| crystal | space group | case | functional | remark | result | lab value |
|---|---|---|---|---|---|---|
| BaCu₂SiS₄ | I4̄2m, No. 121 | lattice fixed to that of SrCu₂SiS₄ | HSE | - | theoretical band gap E_g 2.3 eV | - |
| HgCd₄S₂Se₃ | R3m, No. 160 | - | r²SCAN | - | E_f -0.7 eV/atom | - |
| Mg5Sn3Se8 | R-3m | - | EV93 | - | hole effective mass (harmonic mean over directions) 0.560 m0 | - |
| hexagonal lanthanum sesquioxide | - | +2% [11̄00] uniaxial strain, lateral dimensions fixed | GGA-PBEsol | - | theoretical minimum direct band gap 3.893 eV | La2O3 (C-form, Ia-3): optical gap = 5.6 eV (film, onset of strong absorption, UV absorption edge) |
| hafnium tantalum nitride Hf₃TaN₄ | Pmm2, No. 25 | under uniaxial strain of +2.25% in the [100] direction | rev-vdW-DF2 | - | near-Fermi-level density of states (DOS, window half-width ≈ 0.2 eV) 0.310 states/eV per atom | - |
| BaAs₂B₂O₇ | R32, No. 155 | - | GGA-PBEsol | - | theoretical band gap E_g 3.7 eV | - |
| Cu₂HgGeTe₂SSe | Cm, No. 8 | under uniaxial strain of -1.2% in the [001] direction | DFT-LDA | - | near-Fermi-level density of states (DOS, window half-width ≈ 0.2 eV) 0.093 states/eV per atom; elastic strain energy 0.735 meV/atom; tension-positive uniaxial stress -0.830 GPa | - |
| AgGaGeSe4 | I-4 | +2.4% uniaxial strain along [100] | r²SCAN | without LO-TO splitting | top zone-centre optical mode 271 1/cm | - |
| LaNb₂Ru₃ intermetallic | P4/mmm, No. 123 | - | SevenNet-0 (machine-learned potential) | - | lowest Γ-point phonon frequency excluding acoustic modes (imaginary reported as negative) 41.47 1/cm | - |
| LaHf₂CoIr intermetallic | Cmcm, No. 63 | - | PBEsol+DMFT | - | long-time d-shell moment in the paramagnet (maximum over sites) 0.081 Bohr magnetons; maximum short-time (τ = 0) d-shell moment 1.435 Bohr magnetons; effective mass enhancement 1.054 | - |
| sodium thallium iodide Na₄TlI₅ | Immm, No. 71 | - | GGA-PBEsol | - | hole effective mass (harmonic mean over directions) 0.592 m0; polycrystalline shear modulus in the Voigt-Reuss-Hill approximation 8.26 GPa; isotropic Young's modulus in the Voigt–Reuss–Hill (VRH) scheme 21.32 GPa; Poisson's ratio (Hill) 0.291; speed of sound (longitudinal, polycrystalline) 2.508 km/s | - |
| ZrFeRhGa | F-43m | at 12 GPa | DFT-LDA | - | near-Fermi-level density of states (DOS, window half-width ≈ 0.2 eV) 0.150 states/eV per atom; ⟨v_F⟩ 3.060 10⁵ m/s | - |
| Na₂Mg₂Si₂O₇ | P3̄1m, No. 162 | - | HSE | - | theoretical band gap E_g 5.9 eV | - |
| copper tin tungsten selenide Cu₆SnWSe₈ | F4̄3m, No. 216 | - | r²SCAN | - | lattice constant a 11.29 Å; density 6.068 g/cc; average nearest-neighbor distance ⟨d_NN⟩ 2.420 Å; average nearest-neighbor distance around Se (CN = 4) 2.435 Å | - |
| In₂BNP₂ | Cm, No. 8 | - | PET-MAD-S 1.6 (machine-learned potential) | - | lowest Γ-point phonon frequency excluding acoustic modes (imaginary reported as negative) 86.13 1/cm | - |
| vanadium tungsten oxide V₆WO₁₂ | R3̄, No. 148 | - | GGA-PBEsol | - | lowest Γ-point phonon frequency excluding acoustic modes (imaginary reported as negative) 120.2 1/cm | - |
| MnNi7 | Fm-3m | -2.25% biaxial strain in the (001) plane, other dimensions held | DFT-LDA | - | near-Fermi-level density of states (DOS, window half-width ≈ 0.2 eV) 1.478 states/eV per atom; spin polarisation near the Fermi level -38.57 %; largest local magnetic moment (spin contribution) 2.869 Bohr magnetons | - |
| Cu2CdGeS2Te2 | Fmm2 | - | optB88-vdW | - | theoretical band gap E_g 0.0 eV | - |
| HfTiNbGa intermetallic | P4mm, No. 99 | - | HSE | - | near-Fermi-level density of states (DOS, window half-width ≈ 0.2 eV) 0.801 states/eV per atom; ⟨v_F⟩ 4.021 10⁵ m/s; polycrystalline shear modulus in the Voigt-Reuss-Hill approximation 38.45 GPa; isotropic Young's modulus in the Voigt–Reuss–Hill (VRH) scheme 104.6 GPa; elastic modulus C11 152.7 GPa; elastic modulus C12 137.6 GPa | - |
| SrAg2Y | Fm-3m | - | DFT-LDA | - | B_0 60 GPa | - |
| hafnium platinum selenide Hf₂PtSe₆ | P3̄m1, No. 164 | - | HISS | - | theoretical minimum direct band gap 1.952 eV | - |
| strontium gold germanide Sr₂AuGe | Amm2, No. 38 | lattice fixed to that of Sr₂IrGe | WC | - | near-Fermi-level density of states (DOS, window half-width ≈ 0.2 eV) 0.670 states/eV per atom; ⟨v_F⟩ 3.613 10⁵ m/s | - |
| bismuth silver gallium sulfide BiAg₂GaS₄ | I4̄, No. 82 | - | r²SCAN | doubtful | electron band mass 0.72 m0 | - |
| In₃Ga₃S₃Te₂Se | P31m, No. 157 | - | r²SCAN+D3(BJ) | - | average volume per atom 27 A^3/atom | - |